A sheet of TaS2H in R3m (2 layers) was studied in HSE06+D3, where its computed band gap equals 3.01 eV.
Within LDA, orthorhombic ordered SrCuSb0.5As0.5 in #74 is found to have a computed band gap of 0.00 eV.